DFT results

According to DFT-PBEsol, the band of the O-C stretch of CH3 bonded to O (the higher in wavenumber of 2 such; one mode per cell) at the reacting site after the step O-Hf(OMe)3* → O-HfH(OMe)2* + H2C=O (earlier: Hf(OMe)4 monomer binds at O-H and loses OMe as MeOH) on hydroxylated α-cristobalite SiO₂(101) (single silanols, 4.9 OH/nm²) (1.6 nm² surface cell) (remark: not checked against measurements; another conformer than in r2SCAN+rVV10; the product may have lower forms; rough, from few k-points) has an integrated IR absorption intensity per cell, summed over both in-plane polarisations of 110 km/mol.